DFT results

hafnium zirconate [Pc, monoclinic], defect pair of Y substituting for Hf and Al substituting for Hf, polar orthorhombic phase, Hf and Zr in alternate (001) planes, charge -1, spin 1/2, about C1 symmetry, nucleus: Zr with 7 O at 2.02 to 2.33 Å, 2.33 Å from the atom with the most spin by PBEsol on HSE06 geometries (remark: this charge is never the stable one) => quadrupole coupling eQVzz/h of ⁹¹Zr -39.4 MHz, net spin on the atom (in its Voronoi cell) -0.006 electrons
m-zirconium(IV) oxide, defect pair of an interstitial H atom and Ta substituting for Zr, charge +1, spin 1/2, about C1 symmetry, nucleus: Zr with 7 O at 2.05 to 2.28 Å, 3.43 Å from the atom with the most spin by DD-PBE0 on HSE06 geometries (remark: not checked against measurements; this charge is never the stable one) => quadrupole coupling eQVzz/h of ⁹¹Zr -25.3 MHz